{"compound": "ordered PbHf0.5Ti0.5O3", "space_group": "P4/mmm", "system": "P4/mmm-type order, 33% pairs of dissimilar atoms", "method": "PET-MAD-S 1.6 (machine-learned potential)", "volume [Å³/atom]": 13.2}
{"compound": "In4P3Bi", "space_group": "I-42m", "method": "GFN1-xTB (tight binding)", "elastic constant C44 [GPa]": 26.98, "Poisson's ratio (Hill average)": 0.337, "longitudinal speed of sound in a polycrystal [km/s]": 4.028, "transverse speed of sound in a polycrystal [km/s]": 1.995, "elastic Debye temperature [K]": 214.9}
{"compound": "Hg2Mg5Se7", "space_group": "R3m", "system": "using the Cd5Hg2Se7 cell parameters", "method": "TASK", "theoretical band gap [eV]": 1.38}
{"compound": "ZnKSbBr2Cl4", "space_group": "C2", "method": "DFT-r2SCAN", "volume [Å³/atom]": 30.7}
{"compound": "ZnLaSi2", "space_group": "P2_1/m", "system": "uniaxial strain ε = +1.5% along [100]", "method": "PBEsol+D3(BJ)", "density of states within about 0.2 eV of the Fermi level [states/eV per atom]": 0.366}
{"compound": "Mn3CeB2", "space_group": "P6/mmm", "method": "DFT-r2SCAN", "remark": "doubtful", "formation energy [eV/atom]": -0.31}
{"compound": "AlNiGe", "space_group": "F-43m", "method": "RPA@r2SCAN", "formation energy [eV/atom]": -0.39}
{"compound": "Ti4N3", "space_group": "I4/mmm", "system": "pressure: 2.5 GPa", "method": "DFT-r2SCAN", "theoretical band gap [eV]": 0.00}
{"compound": "PdCs2Se2", "space_group": "Immm", "method": "WC", "formation energy [eV/atom]": -1.04}
{"compound": "W8SiC3", "space_group": "R-3m", "method": "DFT-PBEsol", "formation energy [eV/atom]": 0.26}
{"compound": "InWBa2O6", "space_group": "Fm-3m", "system": "using the Ba2WAlO6 cell parameters", "method": "optPBE-vdW", "Poisson's ratio (Hill average)": 0.324, "longitudinal speed of sound in a polycrystal [km/s]": 6.738, "transverse speed of sound in a polycrystal [km/s]": 3.437, "elastic Debye temperature [K]": 490.1}
{"compound": "hexagonal close-packed zinc", "method": "r2SCAN+SOC", "density of states within about 0.2 eV of the Fermi level [states/eV per atom]": 0.172}
{"compound": "Pd4Pt3Co", "space_group": "C2/m", "method": "HSEsol", "density of states within about 0.2 eV of the Fermi level [states/eV per atom]": 0.538, "spin polarisation near the Fermi level [%]": -44.13, "largest spin moment on one atom [μB]": 2.483}
{"compound": "Ca3HfMn2O9", "space_group": "P-3m1", "method": "TASK", "theoretical band gap [eV]": 2.22}
{"compound": "Hf7Te", "space_group": "Fm-3m", "method": "DFT-r2SCAN", "density of states within about 0.2 eV of the Fermi level [states/eV per atom]": 1.137, "shear modulus (Hill average) [GPa]": 51.08, "Young's modulus (Hill average) [GPa]": 132.9, "elastic constant C11 [GPa]": 147.4, "elastic constant C12 [GPa]": 92.85, "elastic constant C44 [GPa]": 77.62}
{"compound": "UIrSb", "space_group": "F-43m", "method": "DFT-r2SCAN", "bulk modulus [GPa]": 132}
{"compound": "Al4BAs5", "space_group": "I-4m2", "method": "PET-OMAD-S (machine-learned potential)", "elastic constant C44 [GPa]": 52.15, "Poisson's ratio (Hill average)": 0.265, "Vickers hardness (empirical estimate) [GPa]": 6.390, "longitudinal speed of sound in a polycrystal [km/s]": 5.808, "transverse speed of sound in a polycrystal [km/s]": 3.287, "elastic Debye temperature [K]": 395.0}
{"compound": "In2Ba3O6", "space_group": "I4/mmm", "method": "vdW-DF2", "theoretical smallest direct gap [eV]": 1.098}
{"compound": "hexagonal gallium phosphide", "system": "applied [1-100]–[0001] shear of +1.5%", "method": "DFT-r2SCAN", "remark": "doubtful", "mean electron effective mass [m_e]": 0.30, "measured": "GaP (F-43m): electron mass 0.25 m_e (n-type, cyclotron mass, B along [100], pulsed-field cyclotron resonance)"}
{"compound": "Hg5MgSe6", "space_group": "R32", "system": "using the MgPb5Se6 cell parameters", "method": "DFT-r2SCAN", "mean distance to the nearest neighbour [Å]": 2.807, "mean distance from the Hg site to its 5 nearest neighbours [Å]": 3.000}
{"compound": "VTiGe2", "space_group": "Pmm2", "method": "DFT-r2SCAN", "lattice constant a [Å]": 2.922, "lattice constant b [Å]": 4.101, "lattice constant c [Å]": 5.044, "density [g/cm³]": 6.704, "mean distance to the nearest neighbour [Å]": 2.642, "shortest distance from V to its first shell of neighbours [Å]": 2.628}
{"compound": "Sc2STe2", "space_group": "Cm", "method": "optB88-vdW", "remark": "doubtful: the gap is so narrow that the bands may be crossed or inverted", "theoretical band gap [eV]": 0.13}
{"compound": "NbIr2Ge2", "space_group": "I4/mmm", "system": "using the Co2NbGe2 cell parameters", "method": "DFT-HSE06", "density of states within about 0.2 eV of the Fermi level [states/eV per atom]": 0.277}
{"compound": "Sn2Ge5Se7", "space_group": "R-3m", "system": "+1.5% (0001) biaxial strain", "method": "DFT-r2SCAN", "volume [Å³/atom]": 24.0}
{"compound": "In3Rh", "space_group": "Pnma", "system": "pressure: 4 GPa", "method": "OFR2", "density of states within about 0.4 eV of the Fermi level [states/eV per atom]": 0.399}
{"compound": "Al8Cu3NiRu4", "space_group": "Amm2", "system": "+1% (010) biaxial strain", "method": "DFT-PBEsol", "volume [Å³/atom]": 13.1}
{"compound": "ordered ScBiTe0.5Se0.5", "space_group": "P4mm", "method": "r2SCAN+rVV10", "density of states within about 0.2 eV of the Fermi level [states/eV per atom]": 0.125}
{"compound": "Na3MoO4", "space_group": "I-42m", "method": "RPA@r2SCAN", "formation energy [eV/atom]": -1.92}
{"compound": "AlNiIrMn", "space_group": "Pmmm", "method": "DFT (LDA)", "density of states within about 0.2 eV of the Fermi level [states/eV per atom]": 0.514, "mean Fermi velocity [10⁵ m/s]": 3.699, "spin polarisation near the Fermi level [%]": 16.29, "shear modulus (Hill average) [GPa]": 84.42, "Young's modulus (Hill average) [GPa]": 225.1, "largest spin moment on one atom [μB]": 3.271}
{"compound": "InSc2Se", "space_group": "P6_3/mmc", "method": "DFT-PBEsol", "elastic constant C33 [GPa]": 127.7, "elastic constant C44 [GPa]": 61.05, "Poisson's ratio (Hill average)": 0.266, "longitudinal speed of sound in a polycrystal [km/s]": 4.944, "transverse speed of sound in a polycrystal [km/s]": 2.794, "elastic Debye temperature [K]": 331.1}
{"compound": "PtRaCl6", "space_group": "R-3m", "method": "r2SCANh", "volume [Å³/atom]": 26.6}
{"compound": "Ni6FeCr", "space_group": "P4/mmm", "method": "PET-OMat-S (machine-learned potential)", "lowest optical phonon at the zone centre (negative if imaginary) [cm⁻¹]": 151.9}